Simulation summary

I$_{3}$LuO$_{9}$ in P2$_{1}$/c
functional: r2SCAN
electron eff. mass (6° off the (100) normal): 2.3 m0
electron effective mass along the b axis: 3.2 m0
effective mass m$_{n}$* for electrons 6° away from the c axis: 5.0 m0

AlO$_{6}$RbTi$_{2}$ in C2/c
functional: r2SCAN
effective mass m$_{n}$* for electrons 2° away from the c axis: 2.2 m0
electron eff. mass (2° off the (100) normal): 11 m0
electron effective mass along the b axis: 19 m0

In$_{3}$Na$_{3}$O$_{8}$Ru in R$\bar{3}$m
functional: r2SCAN
effective mass of electrons in the (001) plane: 5.7 m0

MgO$_{6}$Se$_{2}$Tl$_{2}$ in R$\bar{3}$m
functional: r2SCAN
effective mass of electrons in the (001) plane: 1.3 m0
electron m* (∥ c): 1.2 m0

Cr$_{2}$O$_{8}$Ti in C2/c
functional: r2SCAN+rVV10
effective electron mass at 7° to the ab-plane normal: 3.5 m0
effective mass of electrons at an angle of 7° to the crystallographic a axis: 6.6 m0
electron effective mass along the b axis: 11 m0

AgGa$_{5}$Te$_{8}$ in C2
functional: r2SCAN+rVV10
electron m* (∥ c): 0.13 m0
electron effective mass along the a axis: 0.19 m0
electron effective mass along the b axis: 0.21 m0

H$_{4}$O$_{12}$S$_{3}$Sr in P$\bar{1}$
functional: r2SCAN+rVV10
effective mass of electrons at an angle of 27° to the crystallographic a axis: 0.54 m0
conduction-band effective mass at 21° from [11$\bar{1}$]: 0.55 m0
conduction-band effective mass at 6° from [1$\bar{1}$$\bar{1}$]: 0.58 m0

AuKS$_{3}$Zr in P2$_{1}$/m
functional: r2SCAN
electron effective mass along the b axis: 0.54 m0
conduction-band effective mass at 3° from [101]: 0.97 m0
conduction-band effective mass at 5° from [10$\bar{1}$]: 16 m0